We ran r2SCAN+rVV10 on a free-standing (111) film of 10 cation layers cut from monoclinic (P21/c) ZrO2 (bare) (remark: not checked against measurements) and found that its mean cation Bader charge in cation layer 1 (counted from the surface, mean of both faces) is 2.63 e, its mean cation Bader charge in cation layer 2 (counted from the surface, mean of both faces) is 2.67 e, its mean cation Bader charge in cation layer 3 (counted from the surface, mean of both faces) is 2.67 e, its mean cation Bader charge in cation layer 4 (counted from the surface, mean of both faces) is 2.67 e and its mean cation Bader charge in cation layer 5 (counted from the surface, mean of both faces) is 2.67 e.